Mo1 Pt2 Si3 [Pmc21], under uniaxial strain of +2% in the [100] direction by r2SCAN -> distance from silicon to the furthest atom in its first coordination sphere 2.746 angstrom, mean strain normal to the load axis -0.596 %
As1 Bi1 Ca1 Mg2 [P3m1] by LDA -> atomic volume 25.5 Å3/atom